Compound & System & Theory & Remark & Result \\
\hline
BuOH adsorbed on amorphous HfO2 with 6.7 OH per nm² & coverage 0.84 per nm², intact & r2SCAN+rVV10 & one small patch, and a learned potential made the glass & surface deformation energy 0.63 eV; adsorbate strain energy (distortion/interaction analysis) 0.11 eV; ΔE$_{int}$ of the deformed adsorbate and slab -2.18 eV; nonlocal vdW term of the adsorption energy -0.54 eV \\
PH$_3$ on Si(100)(2×1) with a single NH$_2$ and a single H on each dimer, the NH$_2$ groups aligned on one side of the row & not dissociated, surface concentration 0.85E14 cm-2 & r2SCAN+rVV10 & - & surface deformation energy 0.01 eV; adsorbate strain energy (distortion/interaction analysis) 0.00 eV; ΔE$_{int}$ of the deformed adsorbate and slab -0.22 eV; nonlocal vdW term of the adsorption energy -0.12 eV; ZPE change on adsorption 0.03 eV; highest normal-mode wavenumber of the adsorbate in the harmonic approximation 2420 cm^-1 \\
Sn(OtBu)4 adsorbed on α-cristobalite SiO2(101) with 4.9 single silanols per nm² & not dissociated, surface concentration 0.61E14 cm-2 & r2SCAN+rVV10 & - & surface deformation energy 0.33 eV; adsorbate strain energy (distortion/interaction analysis) 0.24 eV; ΔE$_{int}$ of the deformed adsorbate and slab -1.78 eV; nonlocal vdW term of the adsorption energy -0.67 eV \\
CF/NiSi(010) adsorption system, bare substrate, Pnma axes with b < a and b < c & not dissociated, surface concentration 0.89E14 cm-2 & r2SCAN+rVV10 & the thin slab distorts; the surface is metastable, as it has a lower form; a bond of the surface opens & surface deformation energy 0.22 eV; adsorbate strain energy (distortion/interaction analysis) 0.17 eV; ΔE$_{int}$ of the deformed adsorbate and slab -4.87 eV; nonlocal vdW term of the adsorption energy -0.16 eV; ZPE change on adsorption 0.09 eV; highest normal-mode wavenumber of the adsorbate in the harmonic approximation 1031 cm^-1 \\
Ru(acac)3 on hydroxylated α-Al$_2$O$_3$(0001) (15.3 bridging OH/nm²) & not dissociated, surface concentration 0.73E14 cm-2 & r2SCAN+rVV10 & - & surface deformation energy 0.10 eV; adsorbate strain energy (distortion/interaction analysis) 0.44 eV; ΔE$_{int}$ of the deformed adsorbate and slab -1.55 eV; nonlocal vdW term of the adsorption energy -0.85 eV \\
Ru(acac)3 adsorbed on Mo(110), with half a layer of O in threefold hollows (2×1) & not dissociated, surface concentration 0.55E14 cm-2 & r2SCAN+rVV10 & partly dissociated, with a bond stretched by over 18% & surface deformation energy 0.30 eV; adsorbate strain energy (distortion/interaction analysis) 2.88 eV; ΔE$_{int}$ of the deformed adsorbate and slab -5.22 eV; nonlocal vdW term of the adsorption energy -1.48 eV \\
SiMe4 adsorbed on Ru(0001), with a quarter layer of O in hcp hollows (2×2) & not dissociated, surface concentration 0.99E14 cm-2 & r2SCAN+rVV10 & - & surface deformation energy 0.02 eV; adsorbate strain energy (distortion/interaction analysis) 0.11 eV; ΔE$_{int}$ of the deformed adsorbate and slab -0.95 eV; nonlocal vdW term of the adsorption energy -0.46 eV \\
SiH$_3$Cl/hydroxylated anatase TiO$_2$(001), terminal OH density 4.7 nm⁻² & not dissociated, surface concentration 0.78E14 cm-2 & r2SCAN+rVV10 & partly dissociated, with a bond stretched by over 18%; the real surface's reconstruction is left out & surface deformation energy 1.84 eV; adsorbate strain energy (distortion/interaction analysis) 2.73 eV; ΔE$_{int}$ of the deformed adsorbate and slab -5.29 eV; nonlocal vdW term of the adsorption energy -0.34 eV; ZPE change on adsorption 0.07 eV; highest normal-mode wavenumber of the adsorbate in the harmonic approximation 2289 cm^-1 \\
Ta(NtBu)(NEtMe)3 adsorbed on bare Cu(111) & not dissociated, surface concentration 0.67E14 cm-2 & r2SCAN+rVV10 & - & surface deformation energy 0.28 eV; adsorbate strain energy (distortion/interaction analysis) 2.19 eV; ΔE$_{int}$ of the deformed adsorbate and slab -4.50 eV; nonlocal vdW term of the adsorption energy -1.39 eV \\
SiHMe3 adsorbed on β-Si3N4(0001) with 6.0 NH2 and 6.0 NH per nm² & coverage 0.67 per nm², intact & r2SCAN+rVV10 & - & surface deformation energy 0.00 eV; adsorbate strain energy (distortion/interaction analysis) 0.01 eV; ΔE$_{int}$ of the deformed adsorbate and slab -0.43 eV; nonlocal vdW term of the adsorption energy -0.27 eV \\
SiHCl$_3$ on an otherwise clean Co(0001) surface & not dissociated, surface concentration 1.19E14 cm-2 & r2SCAN+rVV10 & at best metastable, as a reacted form is lower in r2SCAN+rVV10 & surface deformation energy 0.01 eV; adsorbate strain energy (distortion/interaction analysis) 0.00 eV; ΔE$_{int}$ of the deformed adsorbate and slab -0.53 eV; nonlocal vdW term of the adsorption energy -0.40 eV; ZPE change on adsorption 0.00 eV; highest normal-mode wavenumber of the adsorbate in the harmonic approximation 2295 cm^-1 \\
GeH$_4$ on the clean bixbyite Y$_2$O$_3$(111) surface & not dissociated, surface concentration 0.52E14 cm-2 & r2SCAN+rVV10 & - & surface deformation energy 0.00 eV; adsorbate strain energy (distortion/interaction analysis) 0.00 eV; ΔE$_{int}$ of the deformed adsorbate and slab -0.46 eV; nonlocal vdW term of the adsorption energy -0.19 eV; ZPE change on adsorption 0.04 eV; highest normal-mode wavenumber of the adsorbate in the harmonic approximation 2201 cm^-1 \\